DFT results

Formula & Case & Functional & Remark & Result \\
\hline
α-cristobalite SiO2(101) with 4.9 single silanols per nm² & band of the C-O stretch of CO bonded to Mo (the lower in wavenumber of 2 such; 4 modes per cell) at the reacting site after the step Mo(CO)6 → Mo(CO)5* + CO, 1.6 nm² cell & r²SCAN+rVV10 & the product may have lower forms & average length of the bonds undergoing the stretching vibration 1.150 Å; Cartesian interatomic force constant along the bond 99.8 eV/Å² \\
H-passivated Ge(100)-2×1 surface made up of H–Ge–Ge–H dimers & band of the antisymmetric N-C stretch of CH3 bonded to N (mixed with the skeletal bend at Hf bonded to Ge and three N; rock of CH3 bonded to N; 3 modes per cell) at the reacting site after the step Ge-H* + Hf(NMe2)4 → Ge-Hf(NMe2)3* + HNMe2, 1.3 nm² per periodic cell & rev-vdW-DF2 & the product may have lower forms & average length of the bonds undergoing the stretching vibration 1.453 Å \\
hydroxylated α-Al2O3(0001), with 15.3 bridging OH per nm² & band of the O-H stretch of weakly hydrogen-bonded OH bonded to two Al (3 modes per cell) at the reacting site after the step O-H* + HfCl4 → O-HfCl3* + HCl, 1.4 nm² cell & rev-vdW-DF2 & the product may have lower forms & average length of the bonds undergoing the stretching vibration 0.976 Å \\
otherwise H-covered Si(110) & band of the symmetric Si-H stretch of SiH2 bonded to Cl and Si (one mode per cell) at the reacting site after the step SiH2Cl2(g) → SiH2Cl* + Cl* (at two bonded surface atoms (bare Si and bare Si)), 1.3 nm² cell & r²SCAN+rVV10 & the product may have lower forms & average length of the bonds undergoing the stretching vibration 1.479 Å; Cartesian interatomic force constant along the bond 17.1 eV/Å² \\